LiSr2Co2N3 in C2/c
functional: r2SCAN
Co–N nearest-neighbor distance: 1.82 Å
Li–N nearest-neighbor distance: 1.98 Å
Sr–N nearest-neighbor distance: 2.54 Å

alluaudite-type AgMn3H2As3O12
functional: r2SCAN+U
H–O nearest-neighbor distance: 1.08 Å
As–O nearest-neighbor distance: 1.67 Å
Mn–O nearest-neighbor distance: 2.11 Å
Ag–O nearest-neighbor distance: 2.39 Å

LaSbO4 in C2/c, No. 15
functional: r2SCAN
Sb–O nearest-neighbor distance: 1.92 Å
La–O nearest-neighbor distance: 2.38 Å

MnNd4OSe6 in P6_3mc, No. 186
functional: r2SCAN
Nd–O nearest-neighbor distance: 2.35 Å
Mn–Se nearest-neighbor distance: 2.65 Å
Nd–Se nearest-neighbor distance: 2.92 Å

Sb2(SO4)3 in R-3c
functional: r2SCAN
S–O nearest-neighbor distance: 1.45 Å
Sb–O nearest-neighbor distance: 2.06 Å

Rb3USn2S6 in C2/m
functional: r2SCAN+rVV10
U–S nearest-neighbor distance: 2.65 Å
Sn–S nearest-neighbor distance: 2.89 Å
Rb–S nearest-neighbor distance: 3.26 Å

niobium chromium aluminum carbide Nb4Cr2Al3C3 in C2/c, No. 15
functional: r2SCAN
Cr–C nearest-neighbor distance: 2.06 Å
Nb–C nearest-neighbor distance: 2.14 Å
Cr–Al nearest-neighbor distance: 2.74 Å

Ni9ZnSb2 in P4/mmm
functional: r2SCAN
distance between nearest nickel atoms: 2.49 Å
Ni–Zn nearest-neighbor distance: 2.49 Å
Ni–Sb nearest-neighbor distance: 2.58 Å

thallium cerium neptunium sulfide Tl3Ce2NpS6 in C2/m, No. 12
functional: r2SCAN+rVV10
Np–S nearest-neighbor distance: 2.81 Å
Ce–S nearest-neighbor distance: 2.86 Å
Tl–S nearest-neighbor distance: 3.23 Å

SrIr intermetallic in P6_3/mmc, No. 194
functional: r2SCAN+rVV10
distance between nearest iridium atoms: 2.49 Å
Sr–Ir nearest-neighbor distance: 3.21 Å

lithium zirconium selenide LiZr3Se6 in P-3m1, No. 164
functional: r2SCAN+rVV10
Zr–Se nearest-neighbor distance: 2.67 Å
Li–Se nearest-neighbor distance: 2.72 Å

Ca2LaCu2 intermetallic in P4/mbm, No. 127
functional: r2SCAN
distance between nearest copper atoms: 2.43 Å
La–Cu nearest-neighbor distance: 3.05 Å
Ca–Cu nearest-neighbor distance: 3.15 Å

Cu5Al intermetallic in P-62m, No. 189
functional: r2SCAN
distance between nearest copper atoms: 2.55 Å
Cu–Al nearest-neighbor distance: 2.56 Å

rubidium potassium thallium iodide RbKTl2I4 in P2/m, No. 10
functional: r2SCAN+rVV10
Tl–I nearest-neighbor distance: 3.48 Å
K–I nearest-neighbor distance: 3.53 Å
Rb–I nearest-neighbor distance: 3.58 Å

sodium dysprosium chloride Na3DyCl6 in P2_1/c, No. 14
functional: r2SCAN+rVV10
Dy–Cl nearest-neighbor distance: 2.61 Å
Na–Cl nearest-neighbor distance: 2.69 Å

C10H8N2O4S in P-1, No. 2
functional: r2SCAN+rVV10
H–O nearest-neighbor distance: 1.01 Å
H–N nearest-neighbor distance: 1.05 Å
C–H nearest-neighbor distance: 1.08 Å
C–N nearest-neighbor distance: 1.15 Å
distance between nearest carbon atoms: 1.37 Å
O–S nearest-neighbor distance: 1.44 Å

scandium gold tin carbide Sc4AuSnC2 in P-6m2, No. 187
functional: r2SCAN
Sc–C nearest-neighbor distance: 2.29 Å
Sc–Au nearest-neighbor distance: 2.91 Å
Sc–Sn nearest-neighbor distance: 3.16 Å

sodium scandium plutonium selenide Na2ScPuSe4 in P2/m, No. 10
functional: r2SCAN+rVV10
Sc–Se nearest-neighbor distance: 2.74 Å
Pu–Se nearest-neighbor distance: 2.89 Å
Na–Se nearest-neighbor distance: 2.93 Å

Sr4Ti3TaO12 in Im-3m
functional: r2SCAN+U
Ta–O nearest-neighbor distance: 1.97 Å
Ti–O nearest-neighbor distance: 1.97 Å
Sr–O nearest-neighbor distance: 2.79 Å

NiZr2AsP in P6_3/mmc, No. 194
functional: r2SCAN
Ni–P nearest-neighbor distance: 2.19 Å
Zr–As nearest-neighbor distance: 2.69 Å

barium palladium bismuth arsenide Ba2Pd6BiAs in R-3m, No. 166
functional: r2SCAN
Pd–As nearest-neighbor distance: 2.42 Å
Pd–Bi nearest-neighbor distance: 2.69 Å
Ba–Pd nearest-neighbor distance: 3.34 Å

Na6PdF8 in Fm-3m
functional: r2SCAN
Pd–F nearest-neighbor distance: 2.17 Å
Na–F nearest-neighbor distance: 2.31 Å

ZrPd9Au2 intermetallic in P4/mmm, No. 123
functional: r2SCAN
Pd–Au nearest-neighbor distance: 2.79 Å
distance between nearest palladium atoms: 2.79 Å
Zr–Pd nearest-neighbor distance: 2.79 Å

cesium copper sulfide CsCuS4 in P2_12_12_1, No. 19
functional: r2SCAN+rVV10
distance between nearest sulfur atoms: 2.05 Å
Cu–S nearest-neighbor distance: 2.27 Å
Cs–S nearest-neighbor distance: 3.46 Å

yttrium manganese germanide YMn6Ge6 in P6/mmm, No. 191
functional: r2SCAN
Mn–Ge nearest-neighbor distance: 2.52 Å
distance between nearest germanium atoms: 2.53 Å
Y–Ge nearest-neighbor distance: 2.81 Å

lead gadolinium copper selenide PbGdCuSe3 in Cmcm, No. 63
functional: r2SCAN+rVV10
Cu–Se nearest-neighbor distance: 2.44 Å
Gd–Se nearest-neighbor distance: 2.86 Å
Pb–Se nearest-neighbor distance: 3.11 Å

bismuth neptunium molybdenum oxide Bi2NpMoO8 in C2/m, No. 12
functional: r2SCAN+U
Np–O nearest-neighbor distance: 1.95 Å
Mo–O nearest-neighbor distance: 2.02 Å
Bi–O nearest-neighbor distance: 2.25 Å

C3H6N4O in P21/c
functional: r2SCAN+rVV10
H–O nearest-neighbor distance: 0.99 Å
C–H nearest-neighbor distance: 1.08 Å
distance between nearest nitrogen atoms: 1.29 Å
C–N nearest-neighbor distance: 1.32 Å

Ba2Ag2USe5 in C2/m
functional: r2SCAN+rVV10
Ag–Se nearest-neighbor distance: 2.61 Å
U–Se nearest-neighbor distance: 2.81 Å
Ba–Se nearest-neighbor distance: 3.22 Å

Hg2UF6 in P-31m
functional: r2SCAN+rVV10
U–F nearest-neighbor distance: 2.08 Å
distance between nearest mercury atoms: 2.85 Å

francium silver protactinium selenide FrAgPaSe3 in Cmcm, No. 63
functional: r2SCAN+rVV10
Ag–Se nearest-neighbor distance: 2.61 Å
Pa–Se nearest-neighbor distance: 2.90 Å
Fr–Se nearest-neighbor distance: 3.67 Å

NiPd3Au4 intermetallic in I4/mmm, No. 139
functional: r2SCAN
Ni–Au nearest-neighbor distance: 2.77 Å
Pd–Au nearest-neighbor distance: 2.77 Å